Task: estimate the r2SCAN+rVV10 result for the reaction O-[C8H11O2Si]* + MoCl5 → O-MoCl4* + [C8H11O2Si]Cl at a full inhibitor layer of trimethoxy(phenyl)silane (bound by SiPh(OMe)3 + H* → SiC8H11O2* + CH4O; 2.1 per nm²) on a-SiO₂ with an OH site density of 4.1 sites/nm² (cell footprint 1.45 nm²) (remark: not checked against measurements; an unconfirmed saddle; one patch of a glass that a learned potential made; the slab has a lower form).
Answer: transition-state energy (relative to the separated reactants) 1.41 eV and activation barrier (from the adsorbed state) 2.09 eV